## CoAl2 [Fddd]
PW91 results
density of states within about 0.4 eV of the Fermi level: 0.617 states/eV per atom

## KLaHf2O6 [Amm2]
DFT (PBE) results
volume: 14.1 Å³ per atom